Na2Te2O7 (Imma)
functional: HSE06
calculated maximum gap around the Fermi energy: 2.615 eV
calculated E_LUMO − E_HOMO: 2.615 eV

CdZn7S6Se2 (P1), neutral Zn vacancy (site 5 of 7), 32-atom cell
functional: r2SCAN+D3(BJ)-ATM
calculated maximum gap around the Fermi energy: 1.758 eV
calculated E_LUMO − E_HOMO: 0.000 eV